Computed values

One impact of a neutral 25 eV Ar atom on α-quartz SiO2(0001) with 9.7 geminal silanols per nm², after adding 5.6 HCl per nm² (incident along the surface normal, aim point 0.1 Å from the topmost Si, trajectory 1.22 Å from Cl (0.6 Å above the top) and 0.10 Å from Si (1.1 Å below the top), T = 0 K) was studied in r²SCAN molecular dynamics (remark: not checked against measurements; one trajectory, not a mean), where its angle of emergence of the backscattered Ar from the normal equals 14 ° and its angular deflection of the scattered argon from its initial direction equals 166 °.